Computed values

crystal	symmetry	system	method	remark	result
H-covered In0.5Ga0.5P(001), 2×2 reconstructed	-	reaction Ga(CH3)3(g) + H* → Ga(CH3)2* + CH4(g) (exchange with a surface group; the molecule's C atom bonds to the surface group's H atom, and the rest of the molecule stays on the surface) at a surface P atom, 1.28 nm² periodic cell with one H atom on every dimer	transition-state theory on r2SCAN+rVV10	not checked against measurements; one random arrangement of the alloy	log10 of the number of barrier crossings per second per free site from the gas at 1 Torr, 400 °C 0.1; log10 of the number of barrier crossings per second per free site from the gas at 1 Torr, 550 °C 0.2; log10 of the number of barrier crossings per second per free site from the gas at 1 Torr, 700 °C 0.3; log₁₀ of the first-order rate constant for reaction from the adsorbed state, in s⁻¹, at 400 °C 5.8; log₁₀ of the first-order rate constant for reaction from the adsorbed state, in s⁻¹, at 550 °C 7.1; log₁₀ of the first-order rate constant for reaction from the adsorbed state, in s⁻¹, at 700 °C 8.0
fivefold-coordinated site on GaF3(01-12)	-	reaction Ga* + F* + Zn(C2H5)2(g) → Ga(C2H5)* + ZnF(C2H5)(g) at a top Ga atom (originally bonded to 5 F), lateral cell area of 2.01 nm²	r2SCAN+rVV10	not checked against measurements; a state may be metastable	reaction energy for uptake of the ligand 0.09 eV
gas-phase dissociation Fe(OH)(Me-amd) → Fe(Me-amd) + OH	-	Me-amd: N,N'-dimethylacetamidinato	r2SCAN-D4//ωB97X-D3(BJ)	not checked against measurements; a ground state's spin is unsure	bond dissociation energy D_0 4.66 eV
wurtzite Al0.75Sc0.25N doped with O (6.25% of anion sites), charge-compensated by cation vacancies (2.08% of cation sites)	-	film orientation (0001), 0% biaxial strain, single quasi-random Al35Sc12N45O3 supercell, mono-domain	r2SCAN+rVV10	not checked against measurements	piezoelectric stress coefficient e33 2.05 C m⁻²; piezoelectric stress coefficient e31 -0.66 C m⁻²; piezoelectric stress coefficient e15 -0.27 C m⁻²; piezoelectric stress constant e31,f of a clamped thin film -1.65 C m⁻²
C	Fd-3m, no. 227	As(C)-v(C) associate, charge 0, spin 1/2, about C2h symmetry, nucleus: C with 3 C at 1.51 to 1.55 Å and 1 As at 1.99 Å, 2.74 Å from the atom with the most spin, mean of 2 alike	DD-PBE0 on HSE06 geometries	-	isotropic ¹³C hyperfine coupling constant -14.4 MHz; b(¹³C) (where A∥ = a + 2b) -1.85 MHz; spin density integrated over the atom's Voronoi cell -0.015 electrons
S_Si at the (101) twin boundary in C54 TiSi2	-	one solute atom per 0.80 nm², Miller indices for the setting with short a, intermediate b and long c	PBEsol	not checked against measurements	free-surface minus interface segregation energy per solute atom (Rice-Wang, negative = embrittling), with the most stable site on either fracture surface -1.59 eV
trigonal Te	P3_121, no. 152	Zn(i) center	r2SCAN+rVV10	-	d_min(Zn–Te), q = +2 2.59 Å; d_min(Zn–Te), q = 0 2.53 Å
low-density a-InGaZnO4 (ρ = 4.75 g/cm³)	-	O atom (bonded to 1 Ga and 2 Zn; 2.74 Å from the defect) at interstitial H (charge -1; as H on metal; nearest metals Ga at 1.6 Å, Zn at 2.4 Å, Ga at 3.3 Å, Zn at 3.4 Å and Zn at 3.5 Å)	LAK on r2SCAN geometries	such values missed their lab check; a learned potential made the glass; usually not the lowest form at this charge	¹⁷O quadrupolar coupling constant C_Q 5.27 MHz
4H-SiC	-	H(i) center, lowest-energy structure taken separately for each charge	DD-r2SCAN	not checked against measurements	ε(-/+) − E_v 1.88 eV; ∂(ε(+1/-1) − E_VBM)/∂P 2 meV/GPa; pressure coefficient of the (+1/-1) transition level relative to the conduction band, as depth below the CBM 1 meV/GPa
bare Ru(0001)	-	inhibitor layer of trichloro(propyl)silane (bound by Si(nPr)Cl3 → SiC3H7Cl* + 2 Cl*), 1.57 nm² cell, 0.6 molecules per nm²	r2SCAN+rVV10	the first product reacted further	surface work function 4.69 eV
the sublimation 1/2 Zn2(C8H18NO)2(Et)2(s) → ZnC10H23NO(g) (C8H18NO has SMILES CC(CN(C)C)C(C)(C)[O-])	-	molecular crystal, space group P21/c, 2 formula units per primitive cell	PBE0-D4//rev-vdW-DF2	the same calculation in rev-vdW-DF2 missed its lab check on differences between like compounds	vibrationless sublimation energy Δ_subE at 0 K 144.8 kJ mol⁻¹; ΔH_subl at T = 298 K 140.9 kJ mol⁻¹
Cu2O(100) model of the Cu native oxide, with 5.6 bridging OH sites per nm²	-	reaction Hf(NMe2)4 → Hf(NMe2)3* + NMe2* (Hf(NMe2)4 = tetrakis(dimethylamido)hafnium) at a full inhibitor layer of ethanol (bound by EtOH + OH* → C2H5O* + H2O; 5.6 per nm²), less one molecule per cell,, A = 1.43 nm², P = 10 Pa	transition-state theory on optB88-vdW//r2SCAN+rVV10	not checked against measurements; an unconfirmed saddle; with estimated vibrations	log10 of the forward rate constant from the adsorbed state (s⁻¹) at 250 °C -12.1
*AlH(CH3)2 + *RuCl4 → *AlH(CH3)2Cl + *RuCl3 on Al-terminated RuAl(100)	-	-	harmonic transition-state theory on r2SCAN+rVV10//rev-vdW-DF2	the same calculation in rev-vdW-DF2 missed its lab check on barriers	log10(k_f/s⁻¹) at 200 °C, per site at unit coverages 7.1; log10(k_f/s⁻¹) at 300 °C, per site at unit coverages 8.1; log10(k_f/s⁻¹) at 400 °C, per site at unit coverages 8.8
Rh	-	H(i) center, in the most stable geometry along its diffusion pathway	r2SCAN	the same calculation in PBEsol missed its lab check	Ω_rel 2.5 Å3
AlMe3 adsorbed on dried amorphous SiO2, with strained, exposed Si and 1.4 free OH per nm²	-	coverage 0.69 per nm², intact	rev-vdW-DF2//r2SCAN+rVV10	the same calculation in r2SCAN+rVV10 missed its lab check; partly dissociated, with a bond stretched by over 18%; one small patch, and a learned potential made the glass; counts from the monomer, though the vapour can be largely dimers; the surface is metastable, as it has a lower form; at best metastable, as a reacted form is lower in r2SCAN+rVV10	energy of adsorption, negative when adsorption is favorable -1.34 eV
the gas-phase reaction Ru(C2H5)Cp(CO)2 + Si(NH2)4 → Ru(NHSi(NH2)3)Cp(CO)2 + C2H6	-	second reactant: a molecular model of an amino group; surface modeled: silicon nitride	ωB97X-D3(BJ)	-	ΔS_r(T = 298 K, P = 1 bar) -11.2 J/(mol K); reaction zero-point energy change ΔE_ZPE -3.2 kJ mol⁻¹
formation of Ta(CH3C(CH2)CH3)Cl4* and H* from Ta(CH3CH(CH2)CH3)Cl4* on the Al-terminated (110) facet of Al3Ta	-	-	r2SCAN+rVV10//rev-vdW-DF2	this method puts whole depositions too far uphill	Δ_rE for separately adsorbed species 0.78 eV
bare W(110) surface	-	C atom (in C6H17N3Si; bonded to 3 H and N; C-N 1.47 Å; one of 4 alike) of reacted SiH(NMe2)3 (split into C6H18N3Si (on W) and H (on W)), 0.88 nm⁻² coverage	RPBE ΔSCF on r2SCAN+rVV10 geometries	not checked against measurements; other products may be lower	C 1s XPS chemical shift vs. gas-phase SiH[N(CH3)2]3 (C bonded to 3 H and N) after adding the surface's pre-adsorption work function -0.75 eV
gas-phase dissociative ionization e⁻ + CuCl(thf) → CuCl + THF⁺ + 2 e⁻	-	thf: tetrahydrofuran	r2SCAN-D4//ωB97X-D3(BJ)	not checked against measurements	reaction threshold energy from thermochemistry at 0 K 10.52 eV
reaction Al(CH3CH(CH2)CH3)2(hfac)* → Al(CH3CH(CH2)CH3)2* + hfac* on Al-terminated θ-CuAl2(001)	-	hfac: hexafluoroacetylacetonate	harmonic transition-state theory on optB88-vdW//rev-vdW-DF2	the same calculation in rev-vdW-DF2 missed its lab check on barriers; the surface itself rearranges; DFT didn't follow the whole path	log10(k_rev/s⁻¹) at 300 °C, per site at unit coverages 6.3
substrate-free TiO2 film (tetragonal rutile, P42/mnm) with (110) orientation and 3 layers of cations	-	nothing adsorbed on either face	r2SCAN+rVV10	not checked against measurements	γ_surf (mean of both faces) 1.17 J m-2; absolute electrostatic potential energy difference between the vacuum regions on either side of the slab 0.00 eV
neutral B atom interacting with a neutral V atom in vacuum	-	lowest unrestricted SCF solution located	scalar-relativistic r2SCAN	-	⟨S²⟩ value at R = 0.35 Å 1.00; ⟨S²⟩ value at R = 0.4 Å 1.00; ⟨S²⟩ value at R = 0.45 Å 1.00; ⟨S²⟩ value at R = 0.5 Å 1.00; ⟨S²⟩ value at R = 0.6 Å 1.00; ⟨S²⟩ value at R = 0.7 Å 1.00
bare TiN(100)	-	bis(ethylcyclopentadienyl)ruthenium adsorbed on a full inhibitor layer of hexanethiol (bound by HexSH → C6H13S* + ½ H2; 5.6 per nm²), 1.78 nm² cell, gas at 10 Pa	transition-state theory on r2SCAN+rVV10	not checked against measurements; its electronic state is in doubt; with estimated vibrations	log₁₀ of the equilibrium fractional surface coverage of the undissociated molecule at 250 °C, reactions excluded -10.6
CH2CH(ads) → CH2C(ads) + H(ads) on the Mo(111) surface	-	-	harmonic transition-state theory on optB88-vdW//rev-vdW-DF2	the same calculation in rev-vdW-DF2 missed its lab check on barriers	log10 of the forward rate constant in s⁻¹ at 200 °C 9.9; log10 of the forward rate constant in s⁻¹ at 300 °C 10.5; log10 of the forward rate constant in s⁻¹ at 400 °C 10.9; log10(k_rev/s⁻¹) at 300 °C, per site at unit coverages 5.6